Calculated properties

## Sc3BiAs (scandium bismuth arsenide) (P4/nmm)
r2SCAN results
bulk modulus K: 74 GPa

## Rh2 Sb1 Te1 (P-6m2)
r2SCAN+rVV10 results
bulk modulus K: 151 GPa

## Ni2RuMoRe2O11F (Amm2)
r2SCAN results
bulk modulus K: 205 GPa

## C1 Ge2 Rh1 Ta3 (Fd-3m)
r2SCAN results
bulk modulus K: 235 GPa